Relaxed structures from a DFT study of Mn on In's site at the In core of the perfect 60° dislocation in InP (F-43m)

They can include metastable forms and reference structures, such as a clean host or a free molecule. Learned potentials proposed many of the starting structures, and made any amorphous part.

The defect in the dipole's cell (In287MnP288, net moment 4 μB), relaxed in r2SCAN:
576
Lattice="19.6787 -20.5315 -0.9592 23.5939 20.5315 0.4259 0 0 16.707" pbc="T T T"
P 25.911 -0.33 -0.309
P 23.986 -3.772 -0.061
In 19.056 -2.968 -0.066
P 16.714 -3.875 0.04
In 26.416 -2.896 -0.048
P 21.737 -7.22 0.123
P 29.092 -7.181 0.14
In 24.145 -6.354 0.09
P 31.572 -3.558 0.098
P 21.509 -17.529 0.212
In 23.968 -16.653 0.205
P 24.134 -14.084 0.225
In 26.581 -13.25 0.23
P 26.642 -10.662 0.193
In 21.788 -9.789 0.2
In 29.078 -9.795 0.218
In 16.908 -6.414 0.206
In 31.517 -6.211 0.194
P 11.418 -0.632 0.239
In 16.799 -16.675 0.271
P 16.949 -14.119 0.337
In 19.344 -13.228 0.263
P 19.388 -10.668 0.261
In 14.62 -9.847 0.396
P 14.552 -7.317 0.408
In 34.188 -2.893 0.41
P 12.24 -10.714 0.534
In 12.061 -3.085 0.452
In 9.824 -6.619 0.641
P 42.13 -0.463 0.585
In 37.452 0.442 0.616
P 34.975 -0.41 0.686
P 7.409 -7.337 0.765
P 9.802 -4.13 0.802
P 37.991 2.961 0.769
In 5.354 -2.932 0.932
In 33.427 4.062 0.932
In 35.848 7.302 0.887
P 33.43 6.567 0.999
P 6.035 -0.445 1.142
In 1.31 0.469 1.107
P 31.069 3.178 1.061
In 31.012 10.678 1.104
In 8.568 0.388 1.165
P 9.209 2.902 1.196
In 28.655 7.335 1.167
P 28.616 9.862 1.204
In 11.791 3.611 1.28
In 26.454 3.842 1.323
P 11.77 6.259 1.257
P 26.311 6.396 1.295
In 14.185 7.214 1.322
P 14.205 9.83 1.258
P 21.483 9.816 1.342
In 16.642 10.676 1.326
In 23.882 10.691 1.308
P 23.949 13.248 1.346
P 16.723 13.26 1.328
In 26.343 14.151 1.298
P 16.854 2.959 1.446
P 19.111 6.393 1.384
In 21.515 7.254 1.371
In 19.17 14.096 1.368
P 19.397 16.659 1.435
P 26.541 16.701 1.395
In 21.856 17.548 1.439
P 14.924 -0.551 1.471
P 24.096 2.971 1.477
In 19.261 3.828 1.476
P 29.264 -0.453 1.637
In 17.266 0.409 1.635
P 22.18 -0.45 1.724
In 24.548 0.444 1.716
P 20.293 -3.837 2.04
In 22.678 -2.974 2.003
In 31.366 0.829 1.963
P 27.692 -3.794 2.078
In 15.502 -3.001 2.11
In 30.13 -2.868 2.135
P 25.377 -7.229 2.191
In 20.494 -6.389 2.205
In 27.8 -6.37 2.21
P 17.927 -17.567 2.349
In 20.348 -16.655 2.304
P 20.519 -14.095 2.345
In 22.936 -13.224 2.312
P 22.991 -10.656 2.289
P 30.275 -10.719 2.319
In 25.412 -9.806 2.272
P 18.115 -7.268 2.294
P 32.728 -7.157 2.306
In 15.798 -13.234 2.435
In 18.189 -9.816 2.352
P 15.807 -10.694 2.472
In 13.362 -6.478 2.51
In 35.2 -6.384 2.454
P 13.222 -3.958 2.519
P 35.386 -3.805 2.504
In 11.047 -9.909 2.64
In 37.902 -2.99 2.567
P 11.015 -7.402 2.712
P 38.549 -0.481 2.696
In 41.004 0.435 2.678
In 34.007 0.68 2.808
In 6.284 -6.443 2.872
In 8.773 -3.175 2.919
In 36.929 3.918 2.869
P 6.372 -3.908 3
P 34.531 3.16 3.002
P 37.003 6.445 2.961
In 32.252 7.372 3.106
P 2.44 -0.426 3.191
In 4.911 0.466 3.225
In 29.904 4.039 3.172
P 29.863 6.549 3.247
P 32.216 9.884 3.178
P 9.522 -0.732 3.284
P 5.473 2.997 3.251
In 7.984 3.801 3.279
P 8.1 6.387 3.283
In 10.566 7.191 3.333
In 27.444 10.72 3.305
In 13.002 10.751 3.332
In 13.558 0.262 3.435
P 13.135 2.844 3.391
P 27.638 2.993 3.439
P 15.448 6.373 3.427
In 25.116 7.266 3.389
P 17.859 9.814 3.42
P 25.068 9.819 3.384
In 20.279 10.669 3.432
P 27.48 13.259 3.371
In 22.779 14.113 3.442
In 15.551 3.786 3.503
P 22.731 6.401 3.462
In 17.87 7.237 3.463
P 20.361 13.235 3.453
P 23.006 16.671 3.519
In 25.428 17.591 3.495
P 20.513 2.972 3.584
In 22.891 3.848 3.553
In 28.098 0.478 3.731
P 18.551 -0.451 3.764
P 25.766 -0.467 3.843
In 20.926 0.432 3.78
P 23.936 -3.841 4.119
In 19.058 -2.968 4.11
In 26.348 -2.985 4.124
P 16.716 -3.875 4.215
P 21.713 -7.25 4.301
P 29.09 -7.184 4.317
In 24.119 -6.401 4.27
P 31.578 -3.567 4.278
P 21.508 -17.53 4.387
In 16.797 -16.678 4.445
In 23.968 -16.653 4.38
P 24.133 -14.085 4.4
In 26.579 -13.251 4.406
In 19.339 -13.237 4.439
P 19.377 -10.68 4.437
P 26.64 -10.663 4.368
In 21.776 -9.81 4.377
In 29.076 -9.797 4.395
In 16.91 -6.413 4.383
In 31.518 -6.221 4.372
P 11.418 -0.629 4.415
P 16.944 -14.124 4.513
In 14.623 -9.844 4.573
P 14.554 -7.315 4.584
In 12.061 -3.082 4.629
In 34.196 -2.89 4.587
P 12.244 -10.71 4.711
In 9.826 -6.615 4.818
P 42.13 -0.463 4.759
In 37.45 0.44 4.789
P 7.41 -7.331 4.943
P 34.971 -0.405 4.861
P 37.989 2.959 4.944
P 9.803 -4.127 4.979
In 5.355 -2.933 5.108
In 33.438 4.068 5.119
In 35.855 7.306 5.066
P 31.083 3.185 5.249
P 33.438 6.574 5.178
P 6.035 -0.446 5.318
In 8.569 0.387 5.343
In 1.31 0.469 5.282
In 28.658 7.351 5.349
In 31.015 10.685 5.283
P 9.209 2.902 5.372
P 11.77 6.258 5.434
P 14.205 9.83 5.436
P 28.618 9.875 5.383
In 11.792 3.611 5.457
In 26.45 3.868 5.525
P 26.311 6.415 5.477
In 14.184 7.213 5.499
In 21.516 7.255 5.548
P 21.484 9.816 5.519
In 16.642 10.676 5.503
In 23.885 10.687 5.48
P 23.951 13.246 5.521
P 16.724 13.26 5.504
In 19.17 14.096 5.544
In 26.345 14.15 5.472
P 14.925 -0.551 5.647
P 16.854 2.958 5.623
P 24.105 2.961 5.649
P 19.112 6.393 5.56
P 19.398 16.659 5.611
P 26.543 16.7 5.57
In 21.856 17.548 5.615
In 19.261 3.828 5.654
In 17.267 0.408 5.81
P 22.166 -0.458 5.905
P 29.315 -0.42 5.894
In 24.533 0.429 5.896
P 20.283 -3.845 6.22
In 22.666 -2.985 6.181
In 31.41 0.863 6.21
P 27.68 -3.8 6.251
In 15.503 -3.001 6.286
In 30.121 -2.889 6.302
P 25.374 -7.24 6.37
In 20.488 -6.396 6.383
In 27.797 -6.376 6.388
P 17.926 -17.568 6.525
In 20.347 -16.657 6.481
P 20.518 -14.098 6.522
In 22.935 -13.228 6.49
P 22.988 -10.662 6.467
P 30.274 -10.72 6.497
In 18.188 -9.818 6.53
In 25.411 -9.814 6.451
P 18.11 -7.271 6.472
P 32.728 -7.158 6.485
In 15.802 -13.232 6.613
In 35.2 -6.386 6.63
P 15.806 -10.694 6.65
In 13.363 -6.477 6.686
P 13.223 -3.956 6.695
P 35.389 -3.807 6.681
In 37.905 -2.99 6.744
In 11.049 -9.907 6.816
P 11.016 -7.4 6.888
P 38.551 -0.481 6.868
In 41.006 0.434 6.852
In 6.285 -6.44 7.05
In 34.036 0.685 7.004
In 36.943 3.923 7.048
In 8.774 -3.173 7.097
P 37.009 6.45 7.139
P 6.372 -3.906 7.178
P 34.551 3.166 7.184
In 29.91 4.051 7.349
In 32.255 7.377 7.283
P 2.439 -0.426 7.367
In 4.91 0.465 7.401
P 5.472 2.997 7.427
P 29.865 6.559 7.426
P 32.218 9.889 7.355
P 9.524 -0.731 7.463
In 7.984 3.8 7.455
P 8.099 6.387 7.459
In 10.565 7.191 7.51
In 13.002 10.749 7.51
In 27.444 10.726 7.484
P 27.481 13.264 7.549
In 13.561 0.262 7.613
P 13.135 2.844 7.569
P 27.642 3.009 7.628
P 15.448 6.373 7.604
P 22.733 6.398 7.638
In 17.87 7.237 7.639
In 25.114 7.277 7.569
P 17.859 9.814 7.596
P 25.068 9.827 7.564
In 20.28 10.67 7.608
P 20.362 13.236 7.629
In 22.78 14.112 7.617
In 15.551 3.786 7.68
In 22.896 3.843 7.725
P 23.007 16.67 7.695
In 25.428 17.59 7.67
P 20.515 2.97 7.759
P 18.546 -0.453 7.944
P 25.76 -0.468 8.024
In 20.92 0.428 7.96
In 28.078 0.499 7.953
P 23.935 -3.843 8.295
In 19.053 -2.971 8.288
In 26.347 -2.985 8.304
In 24.117 -6.403 8.446
P 16.712 -3.877 8.393
P 26.64 -10.666 8.547
P 21.712 -7.252 8.478
P 29.089 -7.185 8.495
In 31.516 -6.22 8.55
P 31.574 -3.563 8.453
P 21.508 -17.531 8.564
In 16.801 -16.678 8.624
In 23.967 -16.655 8.557
P 24.133 -14.087 8.578
In 26.579 -13.253 8.584
In 19.341 -13.238 8.617
P 19.377 -10.681 8.615
In 21.776 -9.812 8.554
In 29.076 -9.798 8.572
In 16.908 -6.415 8.56
P 11.42 -0.629 8.593
P 16.945 -14.124 8.692
In 14.622 -9.845 8.751
P 14.552 -7.316 8.761
In 12.063 -3.082 8.806
In 34.2 -2.891 8.763
P 12.244 -10.71 8.888
P 42.129 -0.463 8.936
In 9.827 -6.615 8.995
P 34.997 -0.414 9.044
In 37.466 0.438 8.968
P 7.411 -7.33 9.12
P 37.995 2.959 9.123
P 9.804 -4.127 9.157
In 35.855 7.306 9.243
In 5.354 -2.932 9.286
In 33.442 4.067 9.295
P 31.085 3.186 9.424
P 33.438 6.573 9.355
P 6.034 -0.444 9.495
In 8.568 0.388 9.52
In 1.31 0.468 9.459
P 9.208 2.903 9.55
In 28.657 7.354 9.529
In 31.016 10.686 9.46
In 11.791 3.611 9.634
P 11.769 6.259 9.611
P 14.205 9.83 9.613
P 28.618 9.878 9.561
In 26.448 3.874 9.716
P 19.112 6.392 9.736
P 26.309 6.42 9.656
In 14.184 7.213 9.676
In 21.515 7.255 9.722
P 21.484 9.816 9.695
In 16.642 10.676 9.679
In 23.883 10.692 9.659
P 23.95 13.249 9.699
P 16.724 13.26 9.681
In 19.17 14.096 9.721
In 26.344 14.152 9.651
P 26.542 16.702 9.749
P 14.927 -0.551 9.828
P 16.856 2.958 9.8
P 24.105 2.961 9.826
In 19.262 3.827 9.828
P 19.399 16.659 9.788
In 21.857 17.547 9.791
In 17.27 0.408 9.992
P 22.168 -0.458 10.085
P 29.311 -0.412 10.093
In 24.534 0.431 10.082
P 20.283 -3.845 10.396
P 27.681 -3.796 10.429
In 22.666 -2.984 10.358
In 31.416 0.862 10.383
P 25.375 -7.238 10.546
In 15.503 -3.001 10.464
In 30.122 -2.882 10.48
P 22.989 -10.661 10.644
In 25.411 -9.812 10.628
P 18.11 -7.272 10.649
In 20.488 -6.396 10.56
In 27.797 -6.373 10.566
P 17.929 -17.568 10.704
In 20.349 -16.657 10.659
P 20.519 -14.098 10.7
In 22.937 -13.227 10.667
P 30.274 -10.718 10.675
In 18.187 -9.819 10.708
P 32.727 -7.155 10.663
In 15.801 -13.233 10.791
P 15.805 -10.695 10.828
In 35.2 -6.386 10.807
In 13.363 -6.478 10.864
P 13.223 -3.958 10.873
P 35.389 -3.807 10.858
In 37.906 -2.991 10.921
In 11.048 -9.908 10.993
In 41.009 0.434 11.032
P 11.016 -7.401 11.066
P 38.557 -0.483 11.052
In 6.285 -6.441 11.227
In 34.041 0.68 11.171
In 36.942 3.923 11.225
In 8.774 -3.174 11.273
P 37.008 6.449 11.317
P 6.372 -3.907 11.355
P 34.55 3.162 11.36
P 2.438 -0.425 11.545
In 29.904 4.047 11.524
In 32.254 7.374 11.459
P 32.218 9.886 11.532
P 9.522 -0.731 11.64
In 4.909 0.466 11.579
P 5.471 2.998 11.605
In 7.983 3.801 11.633
P 8.099 6.388 11.638
P 29.864 6.555 11.603
P 13.134 2.843 11.745
In 10.565 7.192 11.687
In 25.11 7.278 11.747
P 25.066 9.829 11.742
In 27.443 10.725 11.662
In 13.001 10.751 11.687
P 27.48 13.263 11.727
In 13.557 0.261 11.789
P 27.638 3.004 11.812
P 15.448 6.373 11.78
P 22.73 6.401 11.813
In 17.871 7.237 11.815
P 17.859 9.814 11.773
In 20.279 10.669 11.785
P 20.361 13.235 11.806
In 22.778 14.114 11.795
In 25.427 17.591 11.848
P 20.515 2.971 11.937
In 15.55 3.785 11.856
In 22.894 3.848 11.899
P 23.006 16.671 11.873
P 18.557 -0.45 12.126
In 20.935 0.432 12.145
P 25.769 -0.458 12.206
In 28.101 0.496 12.179
P 23.937 -3.837 12.471
In 19.057 -2.968 12.466
In 26.348 -2.976 12.482
In 24.12 -6.397 12.621
P 16.715 -3.876 12.572
P 31.574 -3.554 12.632
P 21.509 -17.529 12.743
In 23.968 -16.652 12.736
P 26.641 -10.66 12.726
In 21.777 -9.809 12.73
P 21.714 -7.248 12.655
P 29.091 -7.178 12.672
In 16.909 -6.415 12.738
In 31.516 -6.211 12.728
In 16.801 -16.678 12.801
P 24.134 -14.083 12.756
In 19.341 -13.236 12.794
In 26.58 -13.249 12.762
P 19.378 -10.679 12.792
In 29.076 -9.793 12.75
P 11.418 -0.63 12.77
P 16.946 -14.124 12.868
In 14.62 -9.848 12.929
P 14.553 -7.318 12.939
In 34.198 -2.89 12.938
In 12.061 -3.083 12.983
P 12.24 -10.716 13.066
P 42.13 -0.462 13.117
In 37.462 0.439 13.147
In 9.825 -6.617 13.172
P 34.991 -0.413 13.22
P 7.41 -7.333 13.298
P 9.802 -4.128 13.333
P 37.995 2.959 13.3
In 35.848 7.299 13.421
In 5.354 -2.932 13.463
In 33.429 4.053 13.47
P 33.43 6.56 13.531
In 1.31 0.469 13.638
P 31.076 3.153 13.592
In 31.014 10.682 13.637
P 6.033 -0.445 13.672
In 8.566 0.387 13.696
P 9.208 2.902 13.726
In 28.656 7.348 13.707
P 28.617 9.872 13.739
In 11.791 3.611 13.81
P 11.77 6.258 13.788
P 26.307 6.422 13.834
P 14.205 9.83 13.789
In 23.882 10.692 13.837
In 26.343 14.152 13.828
In 26.453 3.878 13.904
P 19.111 6.392 13.913
In 14.184 7.213 13.852
In 21.515 7.254 13.901
P 21.483 9.816 13.872
In 16.642 10.676 13.856
P 23.949 13.249 13.876
P 16.724 13.26 13.858
In 19.17 14.096 13.898
P 26.541 16.701 13.925
P 14.923 -0.554 14.002
P 16.853 2.958 13.976
P 24.103 2.972 13.999
In 19.26 3.827 14.004
P 19.397 16.659 13.966
In 21.856 17.548 13.969
In 17.265 0.407 14.166
P 22.2 -0.44 14.273
In 24.578 0.453 14.28
P 29.228 -0.387 14.372
In 22.679 -2.968 14.535
P 20.295 -3.833 14.574
P 27.692 -3.781 14.601
In 15.5 -3.004 14.641
In 31.369 0.828 14.572
P 25.38 -7.225 14.723
In 20.496 -6.386 14.737
In 27.802 -6.36 14.744
In 30.124 -2.838 14.652
In 20.349 -16.654 14.837
In 22.937 -13.222 14.845
P 22.992 -10.654 14.821
P 30.275 -10.718 14.85
In 25.413 -9.803 14.807
P 18.117 -7.266 14.827
P 32.728 -7.155 14.838
P 17.928 -17.567 14.882
P 20.52 -14.094 14.877
In 18.19 -9.815 14.884
In 15.8 -13.233 14.967
P 15.808 -10.694 15.004
In 13.358 -6.485 15.04
In 35.2 -6.384 14.984
P 13.22 -3.963 15.049
P 35.386 -3.805 15.037
In 37.902 -2.99 15.099
In 11.037 -9.922 15.17
P 11.01 -7.412 15.242
P 38.552 -0.482 15.231
In 41.006 0.435 15.211
In 34.017 0.674 15.339
In 6.284 -6.442 15.404
In 8.773 -3.175 15.45
In 36.935 3.919 15.4
P 6.371 -3.907 15.532
P 34.542 3.154 15.535
P 37.007 6.446 15.493
In 32.231 7.344 15.633
P 2.439 -0.425 15.722
In 29.855 3.971 15.686
P 32.205 9.862 15.707
P 9.521 -0.732 15.815
In 4.91 0.466 15.756
P 5.473 2.997 15.782
In 7.984 3.801 15.81
P 8.1 6.388 15.814
P 29.84 6.497 15.774
In 27.443 10.724 15.839
P 13.134 2.843 15.922
In 10.566 7.192 15.863
In 25.111 7.277 15.928
P 17.859 9.814 15.95
P 25.066 9.828 15.919
In 13.002 10.751 15.862
P 27.479 13.262 15.903
In 13.557 0.261 15.966
P 27.591 2.856 15.963
In 15.55 3.785 16.033
P 15.448 6.373 15.957
P 22.73 6.4 15.992
In 17.87 7.237 15.993
In 20.279 10.669 15.962
P 20.361 13.235 15.983
In 22.778 14.114 15.973
P 23.006 16.671 16.05
In 25.427 17.591 16.025
P 20.512 2.973 16.113
In 22.893 3.845 16.078
P 18.549 -0.451 16.297
In 20.922 0.433 16.313
Mn 28.132 0.521 16.35
